Computed values

| compound | space group | method | remark | mixing energy relative to Nb3Au and Nb3Al in the Pm-3n structure [meV per atom] |
|---|---|---|---|---|
| intermetallic Nb6AlAu | No. 200 | rev-vdW-DF2 | doubtful: the cell and its end members may not have kept one structure | -3.690 |